First-principles data

Q: What does strained cells' levels (r²SCAN, without spin-orbit coupling) give for monoclinic BiScTe3 (No. 10) (temperature: 600, bands: hse06, carriers: electrons, doping: 19)?
A: The deformation potential constant E_1 for electrons is 1.0 eV.

Q: What does strained cells' levels (r²SCAN, without spin-orbit coupling) give for orthorhombic Rb2Zn3SiAs4 (No. 21)?
A: The deformation potential constant E_1 for electrons is 4.7 eV.

Q: What does strained cells' levels (r²SCAN, without spin-orbit coupling) give for orthorhombic SrLaO2Br (No. 63)?
A: The deformation potential constant E_1 for electrons is 1.3 eV.

Q: What does strained cells' levels (r²SCAN, without spin-orbit coupling) give for chalcopyrite CuGaS2 (I-42d)?
A: The deformation potential constant E_1 for electrons is 7.0 eV.

Q: What does strained cells' levels (r²SCAN, without spin-orbit coupling) give for orthorhombic diantimony tritelluride (No. 62)?
A: The deformation potential constant E_1 for electrons is 1.9 eV.

Q: What does strained cells' levels (r²SCAN, without spin-orbit coupling) give for CsGaS2-mC16?
A: The deformation potential constant E_1 for electrons is 0.7 eV.

Q: What does strained cells' levels (r²SCAN, without spin-orbit coupling) give for MgZnS2 (P-4m2)?
A: The deformation potential constant E_1 for electrons is 4.4 eV.

Q: What does strained cells' levels (r²SCAN, without spin-orbit coupling) give for K2ZrTe3 (P21/c)?
A: The deformation potential constant E_1 for electrons is 1.6 eV.

Q: What does strained cells' levels (r²SCAN, without spin-orbit coupling) give for rhombohedral Li2Sn2Se3 (No. 166) (temperature: 600, bands: hse06, carriers: electrons, doping: 19)?
A: The deformation potential constant E_1 for electrons is 3.7 eV.

Task: estimate the strained cells' levels (r²SCAN, without spin-orbit coupling) result for orthorhombic Cd4TeSe3 (No. 25).
Answer: deformation potential constant E_1 for electrons 4.2 eV

Q: What does strained cells' levels (r²SCAN, without spin-orbit coupling) give for tetragonal CuZn2AlS4 (No. 121)?
A: The deformation potential constant E_1 for electrons is 6.6 eV.

Q: What does strained cells' levels (r²SCAN, without spin-orbit coupling) give for orthorhombic Ca5In2Sb6 (No. 55)?
A: The deformation potential constant E_1 for electrons is 2.0 eV.

Q: What does strained cells' levels (r²SCAN, without spin-orbit coupling) give for tetragonal Zn5In2Te8 (No. 119)?
A: The deformation potential constant E_1 for electrons is 3.1 eV.

Q: What does strained cells' levels (r²SCAN, without spin-orbit coupling) give for cubic MgCd3Se4 (No. 215)?
A: The deformation potential constant E_1 for electrons is 3.7 eV.

Q: What does strained cells' levels (r²SCAN, without spin-orbit coupling) give for CuPt-ordered Ga2AsP?
A: The deformation potential constant E_1 for electrons is 6.5 eV.

Q: What does strained cells' levels (r²SCAN, without spin-orbit coupling) give for monoclinic Ag2In2Te3Se (No. 5)?
A: The deformation potential constant E_1 for electrons is 4.9 eV.

Q: What does strained cells' levels (r²SCAN, without spin-orbit coupling) give for tetragonal ZnBeTe2 (No. 115)?
A: The deformation potential constant E_1 for electrons is 1.9 eV.

Task: estimate the strained cells' levels (r²SCAN, without spin-orbit coupling) result for tetragonal MgCdSi2P4 (No. 82).
Answer: deformation potential constant E_1 for electrons 2.6 eV

Q: What does strained cells' levels (r²SCAN, without spin-orbit coupling) give for tetragonal Mg4Te3Se (No. 115)?
A: The deformation potential constant E_1 for electrons is 1.1 eV.

Q: What does strained cells' levels (r²SCAN, without spin-orbit coupling) give for orthorhombic dirubidium chromate (No. 62)?
A: The deformation potential constant E_1 for electrons is 0.8 eV.

Q: What does strained cells' levels (r²SCAN, without spin-orbit coupling) give for monoclinic CuGaSeS (No. 9) (temperature: 600, bands: hse06, carriers: electrons, doping: 19)?
A: The deformation potential constant E_1 for electrons is 6.9 eV.

Q: What does strained cells' levels (r²SCAN, without spin-orbit coupling) give for orthorhombic Cd3SeS2 (No. 36) (temperature: 600, bands: hse06, carriers: electrons, doping: 19)?
A: The deformation potential constant E_1 for electrons is 4.2 eV.

Task: estimate the strained cells' levels (r²SCAN, without spin-orbit coupling) result for In2Te2S (Imm2).
Answer: deformation potential constant E_1 for electrons 2.5 eV

Q: What does strained cells' levels (r²SCAN, without spin-orbit coupling) give for monoclinic Ba2SnTe3 (No. 12) (temperature: 600, bands: hse06, carriers: electrons, doping: 19)?
A: The deformation potential constant E_1 for electrons is 3.1 eV.

Q: What does strained cells' levels (r²SCAN, without spin-orbit coupling) give for chalcopyrite AgGaS2 (I-42d)?
A: The deformation potential constant E_1 for electrons is 6.0 eV.

Q: What does strained cells' levels (r²SCAN, without spin-orbit coupling) give for CdSbP (C2) (temperature: 600, bands: hse06, carriers: electrons, doping: 19)?
A: The deformation potential constant E_1 for electrons is 3.6 eV.

Task: estimate the strained cells' levels (r²SCAN, without spin-orbit coupling) result for monoclinic AsSe2 (No. 4) (temperature: 600, bands: hse06, carriers: electrons, doping: 19).
Answer: deformation potential constant E_1 for electrons 2.6 eV

Task: estimate the strained cells' levels (r²SCAN, without spin-orbit coupling) result for cubic K2Sn2O3.
Answer: deformation potential constant E_1 for electrons 2.1 eV

Task: estimate the strained cells' levels (r²SCAN, without spin-orbit coupling) result for rhombohedral HgCd4Se5 (No. 160).
Answer: deformation potential constant E_1 for electrons 4.3 eV

Task: estimate the strained cells' levels (r²SCAN, without spin-orbit coupling) result for orthorhombic AgMg2InSe4 (No. 31) (temperature: 600, bands: hse06, carriers: electrons, doping: 19).
Answer: deformation potential constant E_1 for electrons 3.3 eV

Q: What does strained cells' levels (r²SCAN, without spin-orbit coupling) give for monoclinic Cu2HgSiTeS3 (No. 8)?
A: The deformation potential constant E_1 for electrons is 4.2 eV.

Q: What does strained cells' levels (r²SCAN, without spin-orbit coupling) give for trigonal In2Ga3As3S3 (No. 157) (temperature: 900, bands: hse06, carriers: electrons, doping: 19)?
A: The deformation potential constant E_1 for electrons is 1.9 eV.